Computed values

r2SCAN+U run on ZnMnF6 (P-31c) finished: mean on site force constant (Zn) = 159 N/m, mean on site force constant (Mn) = 630 N/m, mean on site force constant (F) = 152 N/m
r2SCAN+U run on ZnCoCr4O8 (#216) finished: mean on site force constant (Zn) = 169 N/m, mean on site force constant (Co) = 194 N/m, mean on site force constant (Cr) = 380 N/m, mean on site force constant (O) = 245 N/m
DFT (r2SCAN) run on MgRuIrO6 (P-31c) finished: mean on site force constant (Mg) = 201 N/m, mean on site force constant (Ru) = 384 N/m, mean on site force constant (Ir) = 581 N/m, mean on site force constant (O) = 212 N/m
r2SCAN+rVV10 run on olivine-type Ca2GeS4 finished: mean on site force constant (Ca) = 88 N/m, mean on site force constant (Ge) = 268 N/m, mean on site force constant (S) = 126 N/m
DFT (r2SCAN) run on SnGe7 (P-43m) finished: mean on site force constant (Sn) = 184 N/m, mean on site force constant (Ge) = 170 N/m
DFT (r2SCAN) run on BaAl4 (#139) finished: mean on site force constant (Ba) = 75 N/m, mean on site force constant (Al) = 87 N/m
DFT (r2SCAN) run on CuAl5Se8 (#111) finished: mean on site force constant (Cu) = 59 N/m, mean on site force constant (Al) = 167 N/m, mean on site force constant (Se) = 138 N/m
DFT (r2SCAN) run on tetragonal potassium bifluoride finished: mean on site force constant (K) = 46 N/m, mean on site force constant (H) = 101 N/m, mean on site force constant (F) = 123 N/m
r2SCAN+U run on MnSn(BO3)2 (R-3) finished: mean on site force constant (Mn) = 126 N/m, mean on site force constant (Sn) = 426 N/m, mean on site force constant (B) = 620 N/m, mean on site force constant (O) = 341 N/m
DFT (r2SCAN) run on o-MgB12C2 finished: mean on site force constant (Mg) = 80 N/m, mean on site force constant (B) = 393 N/m, mean on site force constant (C) = 411 N/m
r2SCAN+rVV10 run on wurtzite CdTe (P63mc) finished: mean on site force constant (Cd) = 76 N/m, mean on site force constant (Te) = 104 N/m
DFT (r2SCAN) run on zirconium disulfide (ZrS2) (#227) finished: mean on site force constant (Zr) = 168 N/m, mean on site force constant (S) = 123 N/m